Simulation summary

Calculations on an O atom (bonded to 3 In; 3.92 Å from the defect) at an O vacancy holding one H (charge +1; as H on metal; the missing O was bonded to 1 In, 1 Ga and 2 Zn; nearest metals Ga at 1.9 Å, Zn at 2.1 Å, Zn at 2.5 Å, In at 2.6 Å and Ga at 3.5 Å) in a-InGaZnO4 model prepared by cooling at 3 K/ps with r²SCAN (remark: such values missed their lab check; a learned potential made the glass) yield a ¹⁷O C_Q of 3.44 MHz and an asymmetry parameter of the nuclear quadrupole interaction of 0.76. With PBE0-D3(BJ)//ωB97X-D3(BJ), we obtain for the gas-phase insertion MoOCl4 + SiH2 → MoO(SiH2Cl)Cl3 (remark: the same calculation in ωB97M-V missed its lab check on transition metals' reaction enthalpies; a species has a lower, rearranged form) a ΔH_rxn at 298 K of -303.7 kJ/mol. With r2SCAN+rVV10, we obtain for Cl_ads on free-standing monolayer puckered GeS (remark: one charge is never the lowest in HSE06 (negative U); such values missed their lab check) an ε(+/0) − Ev of 0.72 eV, an Ec − ε(+/0) of 1.26 eV, a defect level ε(+1/0) with respect to the vacuum level of -4.62 eV, an ε(0/-) − Ev of 0.80 eV, an Ec − ε(0/-) of 1.18 eV and a defect level ε(0/-1) with respect to the vacuum level of -4.53 eV. With HSE06 at r2SCAN's lattice, we obtain for the B_i defect in α-quartz silicon(IV) oxide (C2-symmetric defect with net charge +3) a mean B–O distance (defect B to 4 O neighbours) of 1.506 Å. With ωB97X-D3(BJ), we obtain for gaseous GaCl(NH2)⁻ (singlet, anion of: amidochlorogallium) a Ga–Cl separation of 2.416 Å, a Ga–N separation of 1.914 Å and a Cl–Ga–N angle of 93 °. Calculations on a C atom (in C8H13Pt; bonded to 3 H and Pt; one of 2 alike) of the adsorbed product of the step Pt(MeCp)Me3 → Pt(MeCp)Me2* + Me* on bare Ir(111) (coverage 0.98 per nm²) with r2SCAN on r2SCAN+rVV10 geometries (remark: the product may have lower forms) yield a Q_Bader of C (ground state) of -0.13 e, a Bader charge of C with the core hole (hole charge included) of -1.07 e and an extra electrons in the adsorbate's Bader volumes with the core hole relative to the ground state (overestimate of charge transfer) of 0.82. With r²SCAN, we obtain for the Zr_i defect in zirconium trialuminide (space group I4/mmm, #139) (ZrAl3 prototype, tI16) (remark: not checked against measurements; its lowest form is Zr on Al's site plus Al interstitial; a lower path may exist) a saddle-point volume minus initial-state volume for a jump along c of 11.4 Å3, a harmonic TST attempt frequency (Vineyard) for hops along c of 74 THz and an absolute value of the imaginary vibrational frequency at the transition state for the jump along the c axis of 1.5 THz. Calculations on gaseous HfCl2(OMe) (name: dichloro(methoxo)hafnium) with ωB97M-V//ωB97X-D3(BJ) (remark: not checked against measurements) yield an ionisation energy (vertical) of 7.38 eV, an adiabatic ionisation energy of 7.12 eV, a vertical electron affinity (VEA) of 0.90 eV, an electron affinity E(optimized neutral) − E(optimized anion) of 0.95 eV and an E(neutral) − E(anion) at the anion's equilibrium geometry of 1.03 eV. Calculations on a Si dangling bond (backed by three C) with P in place of the Si near the interface of SiO2 on the polar faces of 4H-SiC (model 3) (0.7 Å deep in 4H-SiC, interface 1, Si-face (0001) 4H-SiC/SiO2) with HISS (remark: one site in one model; shallow levels aren't counted) yield a stable charge state in the p-type limit (EF at the top of the 4H-SiC valence band) of 2 e and a thermodynamically stable charge state with the Fermi level at the 4H-SiC CBM of 0.00 e. Calculations on the reaction H* + H* → H2(g) (recombinative desorption) at neighbouring atoms of two dimers in one row (Ge-H and Ge-H) on H-terminated Ge(001)-(2×1) with a single C atom as the dimer partner of the first atom (2.56 nm² supercell) with transition-state theory on r2SCAN+rVV10 (remark: this method missed its lab check on barriers) yield a log10(k/s⁻¹) at 300 °C of -1.0, a log10(k/s⁻¹) at 400 °C of 1.2 and a log10(k/s⁻¹) at 500 °C of 2.7. Calculations on the reaction O-H* + Ru(EtCp)(dmpd) → O-Ru(EtCp)* + Hdmpd (Ru(EtCp)(dmpd) = (2,4-dimethylpentadienyl)(ethylcyclopentadienyl)ruthenium) on a-HfO2 with an OH site density of 6.7 sites/nm² (surface cell area 1.19 nm²) with rev-vdW-DF2//r2SCAN+rVV10 (remark: r2SCAN+rVV10 missed its lab check on barriers; one patch of a glass that a learned potential made) yield a surface reaction barrier starting from the adsorbed state of 1.26 eV and a saddle-point energy relative to the isolated reactants of 0.11 eV. With rev-vdW-DF2, we obtain for tungsten adatom at the silicon-terminated (112) face of tetragonal WSi2 an adsorbate net charge from Bader charge analysis of -0.07 e, a ΔΦ upon adsorption (1 adsorbate per 1.24 nm²) of -0.16 eV and a highest adsorbate normal-mode frequency (harmonic approximation) of 160 1/cm. Calculations on bis(tert-butylimido)bis(dimethylamido)molybdenum adsorbed on a full inhibitor layer of aniline (bound by aniline → C6H6N* + ½ H2; 2.0 per nm²), less one molecule per cell, on bare W(110) (1.48 nm² cell) with r2SCAN+rVV10 yield a shortest Mo–W distance between the molecule and the surface (Mo in the molecule, W in the surface) of 3.13 Å, a shortest N–W distance between the molecule and the surface (N in the molecule, W in the surface) of 2.24 Å, a vertical position of the precursor's Mo atom relative to the topmost non-hydrogen atom of the unperturbed layer, positive above of 0.7 Å and a net charge of the adsorbed molecule by Bader charge analysis of -0.54 e. With PBEsol on r2SCAN geometries, we obtain for Ge on Al's site at the top of the slip by [001] on (110) in RuAl (space group Pm-3m) (remark: not checked against measurements; the straight path's top, though a path that relaxes sideways is lower) a ΔE_seg (site adjacent to the fault plane, nearest position, negative = segregation favored) of -0.191 eV. Calculations on the Sb_Ga defect in CuAu-I ordered InGaAs2 (In and Ga in alternate (001) planes (the real alloy is mostly random), charge +2, atom: In with 4 As at 2.61 to 2.67 Å, 4.2 Å from the defect) with r2SCAN ΔSCF (remark: such values missed their lab check, which had only other elements; one k-point can split like atoms by about 0.3 eV) yield an In 3d core-electron binding energy shift (ΔCEBE) relative to the pristine lattice of 0.48 eV, an initial-state term of ΔEB(In 3d) (defective minus perfect crystal) of 0.49 eV and a final-state term of the In 3d CLS (referenced to the defect-free bulk) of -0.01 eV. Calculations on the reaction Mo((CH3)3CN)2(N(CH3)2)2* → Mo((CH3)3CN)(N(CH3)2)2* + (CH3)3CN* on Mo(110) precovered with 3.4 C2H5 per nm² (supercell area of 1.75 nm²) with rev-vdW-DF2 (remark: this method missed its lab check on clean surfaces' barriers; the layer rearranges into a higher form than its reference, and a lower one may exist) yield a forward activation barrier from the adsorbed reactant of 0.67 eV. With RPBE on rescaled r2SCAN geometries, we obtain for a free-standing (0001) slab, 0.86 nm thick, of osmium (space group P63/mmc, #194) (4 monolayers, 300 K, transport along [11-20]) (remark: not checked against measurements) a width-normalised ballistic conductance for a chemical potential shift of -0.2 eV of 17.4 G₀/nm, a width-normalised ballistic conductance for a chemical potential shift of -0.1 eV of 16.3 G₀/nm, a width-normalised ballistic conductance for a chemical potential shift of +0.1 eV of 16.6 G₀/nm and a width-normalised ballistic conductance for a chemical potential shift of +0.2 eV of 18.2 G₀/nm. With transition-state theory on optB88-vdW//r2SCAN+rVV10 (no better than guessing on published processes), we obtain for the initial uptake of MoCl5 after the inhibitor butylphosphonic acid (100 Pa; a layer with a one-molecule gap in each cell wherever it stays) on clean C54 TiSi2(001) versus amorphous SiO2 with 4.1 OH groups per nm² (under 10 Pa of precursor) (remark: r2SCAN+rVV10 missed its lab check on sticking probabilities; first steps on ideal surfaces, not a film's selectivity; one patch of a glass that a learned potential made; the slab has a lower form; this approach missed its lab check on selectivity) a log₁₀ of the uptake selectivity ratio, TiSi2(001) over SiO2, at 250 °C of 0.0. With optB88-vdW//rev-vdW-DF2, we obtain for the reaction Ru(EtCp)(dmpd)* + H* → Ru(dmpd)* + EtCpH* on Ru(0001) precovered with 10.1 H per nm² (1.59 nm² cell, EtCpH: 1-ethylcyclopentadiene, dmpd: 2,4-dimethylpentadienyl) (remark: the same calculation in rev-vdW-DF2 missed its lab check on clean surfaces' barriers; the search may have missed a lower arrangement of the layer; only an estimate, as no saddle converged) an activation barrier with respect to the separately adsorbed reactants of 1.79 eV. Calculations on the F_i defect in alpha-aluminum(III) oxide (net charge -1 per defect, number density 1 x 10^20/cm^3, scattering by free charge carriers excluded) with PBEsol (partly with r2SCAN force constants) + T-matrix and Boltzmann transport (remark: the same calculation in r2SCAN missed its lab check on dopants that give free carriers; the defect's scattering is probably a little low) yield a mean phonon scattering rate at 2 THz due solely to defect-induced IFC changes of 0.53 ns⁻¹, a mean phonon scattering rate at 3 THz due solely to defect-induced IFC changes of 2.7 ns⁻¹, a mean phonon scattering rate at 4 THz due solely to defect-induced IFC changes of 8.5 ns⁻¹, a mean phonon scattering rate at 6 THz due solely to defect-induced IFC changes of 82 ns⁻¹, a mean phonon scattering rate at 8 THz due solely to defect-induced IFC changes of 120 ns⁻¹ and a mean phonon scattering rate at 12 THz due solely to defect-induced IFC changes of 160 ns⁻¹. Calculations on a Ga atom (bonded to 5 O; 2.69 Å from the defect) at interstitial H (charge -1; as H on metal; nearest metals Ga at 1.7 Å, Ga at 2.0 Å, Ga at 2.2 Å, Ga at 2.7 Å and Ga at 2.9 Å) in amorphous Ga-Zn oxide (Ga:Zn = 5:1) with HSE06 on r2SCAN geometries (remark: such values missed their lab check; a learned potential made the glass; usually not the lowest form at this charge) yield a NQCC C_Q for Ga-71 of 23.4 MHz. Calculations on the gas-phase ligand exchange Nb((CH3)3CN)(N(CH3)2)3 + AlH3 → NbH((CH3)3CN)(N(CH3)2)2 + AlH2(N(CH3)2) with ωB97X-D3(BJ) yield an internuclear separation of the reacting Nb–N bond in the first reactant of 2.00 Å, a Mayer bond order of the reacting Nb-N bond in the first reactant of 0.85, a Nb partial charge in the first reactant (Hirshfeld scheme) of 0.78 e, a length of the aluminum–hydrogen bond that reacts in the second reactant of 1.59 Å, a Mayer bond order of the reacting Al-H bond in the second reactant of 0.95 and a Hirshfeld atomic charge q(Al) in the second reactant of 0.49 e. With rev-vdW-DF2, we obtain for one Mo-for-Si substitution 0.6 Å deep in C54-type TiSi2(111) with Si termination (a < b < c setting) (remark: this method missed its lab check on pure metals; the clean surface is partly reconstructed) a formation energy of substitutional Mo on the Si site (referenced to the elemental solids) of 2.16 eV and a segregation energy relative to the equivalent site 4.4 Å below the surface (negative if this site is favored) of 0.52 eV. Calculations on an ordered alloy with Y substituting for 1 of 6 Al atoms in aluminium nitride (space group P63mc, #186) (wurtzite-type, uncharged Al5YN6 cell in space group P31m, [0001] tensile loading with all other stresses relaxed to zero) with r²SCAN yield a σ_true (tension, ε = 1%) of 2.90 GPa, a σ_true (tension, ε = 2.5%) of 7.29 GPa, a σ_true (tension, ε = 5%) of 14.5 GPa, a σ_true (tension, ε = 7.5%) of 21.2 GPa, a σ_true (tension, ε = 10%) of 27.1 GPa and a σ_true (tension, ε = 12.5%) of 31.7 GPa.